{"compound": "Np4CdO12", "space_group": "C2/m", "method": "r2SCAN+U", "volume [Å³ per atom]": 16.1}
{"compound": "Rb6AtCl5", "space_group": "C2/m", "method": "r2SCAN+rVV10", "volume [Å³ per atom]": 37.8}
{"compound": "Al2Ga3Sc3", "space_group": "Cmcm", "method": "DFT (r2SCAN)", "volume [Å³ per atom]": 18.5}
{"compound": "Ba2Ru3O9(OH)", "space_group": "P212121", "method": "DFT (r2SCAN)", "volume [Å³ per atom]": 13.4}